We ran r2SCAN+U on monoclinic Ca3Co16AlO32 (C2) and found that its ΔHf is -1.42 eV per atom.
We ran r2SCAN on He_i in rhombohedral FeGa (R-3m) and found that its binding energy (BE) of one additional He atom is -3.15 eV, its ΔV on adding one He atom is 10.6 Å³ and its M_tot(host cell + one He atom) − M_tot(host cell) is 0.00 μ_B.
When Ti2ZnC MAX phase is calculated with r2SCAN, the calculated electronic band gap is 0.00 eV.
We ran r2SCAN on monoclinic Ir2Zn5 (C2/c) and found that its net magnetization is 0.00 μB per atom.
We ran r2SCAN on tetragonal Zn2SiTe4 (I-4) and found that its calculated density is 5.34 g/cm³, its ΔE vs. competing phases is 23 meV atom⁻¹ and its energy of cohesion is 2.73 eV per atom.
We ran r2SCAN on xenotime YPO4 (I41/amd) and found that its calculated density is 4.25 g/cm³, its ΔE vs. competing phases is -193 meV atom⁻¹ and its energy of cohesion is 6.45 eV per atom. When it is measured, the density is 4.307 g/cm³ (xenotime (zircon type), 299 K, X-ray density, X-ray diffraction).
We ran HSE06 on orthorhombic Na3AlP2 (Ibam) and found that its ΔHf is -0.60 eV per atom.
We ran G0W0 with the Bethe-Salpeter equation (from r2SCAN) on α-dibismuth trimolybdenum dodecaoxide and found that its calculated G0W0+BSE optical gap is 3.68 eV, its lowest direct exciton energy (G0W0+BSE) is 3.71 eV and its calculated electron–hole binding energy counted in the optical gap E_opt is 0.50 eV. Experiment gives it a band gap of 2.88 eV.
We ran r2SCAN on a (100) slab of orthorhombic LaCu5In (Pnnm) and found that its surface energy is 1.40 J/m².
We ran r2SCAN on NaLa2IrO6 (P21/c) (remark: the magnetic order is undecided) and found that its max. atomic moment is 0.85 μ_B, its magnetic polarization J is 0.17 T and its FM stabilisation energy against the most favourable competing order is 1 meV per magnetic atom.
We ran r2SCAN+rVV10 on Zr2CSe MAX phase and found that its calculated density is 6.93 g/cm³, its ΔE vs. competing phases is -111 meV atom⁻¹, its energy of cohesion is 7.02 eV per atom and its D(EF) is 0.17 per eV per atom.
We ran r2SCAN on Y2FeGe4 (P21) and found that its ΔHf is -0.60 eV per atom.